Calculated properties

MnZn3S4 (Pm-3m)
functional: LDA
density ρ: 5.174 g cm⁻³
mean distance to the closest neighbouring atom: 2.478 Å
unit-cell parameter a: 4.956 Å
average distance from Mn to its 6 nearest neighbors: 2.478 Å
average distance from Zn to its 6 nearest neighbors: 2.478 Å

Ga₂AlInO₆ (Cm, monoclinic)
functional: GGA-PBEsol
density ρ: 5.586 g cm⁻³
mean distance to the closest neighbouring atom: 1.858 Å
unit-cell parameter a: 12.53 Å
cell length b: 3.110 Å
cell parameter along the c axis: 5.904 Å
β angle of the conventional unit cell: 102.9 deg

AlGa3As3P (R3m)
functional: GGA-PBEsol
density ρ: 4.625 g cm⁻³
mean distance to the closest neighbouring atom: 2.407 Å
unit-cell parameter a: 7.933 Å
cell parameter along the c axis: 9.721 Å
average distance from P to its 4 nearest neighbors: 2.385 Å
average distance from As to its 4 nearest neighbors: 2.445 Å

Pb₄Te₂SSe (Pmmm, orthorhombic)
functional: r²SCAN
density ρ: 7.821 g cm⁻³
mean distance to the closest neighbouring atom: 3.145 Å
unit-cell parameter a: 4.474 Å
cell length b: 6.332 Å
cell parameter along the c axis: 8.956 Å
average distance from S to its 6 nearest neighbors: 3.130 Å

LiAgAu₂ (F222, orthorhombic)
functional: LDA
density ρ: 13.64 g cm⁻³
mean distance to the closest neighbouring atom: 2.769 Å
average distance from Ag to its 12 nearest neighbors: 2.798 Å
average distance from Au to its 12 nearest neighbors: 2.798 Å

Sc₂AlRu (P4/mmm, tetragonal)
functional: GGA-PBEsol
density ρ: 5.257 g cm⁻³
mean distance to the closest neighbouring atom: 2.819 Å
average distance from Ru to its 8 nearest neighbors: 2.819 Å
average distance from Al to its 8 nearest neighbors: 2.819 Å

Ti₂SnSi₃O₁₂ (P1, triclinic)
functional: GGA-PBEsol
density ρ: 2.927 g cm⁻³
mean distance to the closest neighbouring atom: 1.682 Å
unit-cell parameter a: 5.234 Å
cell length b: 5.764 Å
cell parameter along the c axis: 9.230 Å
average distance from Ti to its 4 nearest neighbors: 1.802 Å

In₂AlGaO₆ (R3, rhombohedral)
functional: GGA-PBE
density ρ: 6.241 g cm⁻³
mean distance to the closest neighbouring atom: 1.995 Å
unit-cell parameter a: 5.286 Å
cell parameter along the c axis: 13.93 Å
average distance from Ga to its 6 nearest neighbors: 2.059 Å
average distance from Al to its 6 nearest neighbors: 1.967 Å